Compound & Space group & System & Method & Remark & Result \\
\hline
Ru & P63/mmc & In on Ru's site at the top of the slip by 1/3[-12-10] on (10-10) & RPBE on r²SCAN geometries & not checked against measurements & ΔE_seg (site adjacent to the fault plane, nearest position, negative = segregation favored) -0.716 eV \\
SiC & F-43m & substitutional Sb solute on the Si site at a coherent (111) twin boundary, rotational twin, charge state +1 & PBEsol on r²SCAN geometries & not checked against measurements & dopant segregation energy at the site closest to the fault plane, taken from the side of the polar fault with the lower dopant energy, negative values meaning segregation is favored 0.083 eV; dopant segregation energy at the most favorable site near the fault, taken from the side of the polar fault with the lower dopant energy, negative values meaning segregation is favored 0.000 eV \\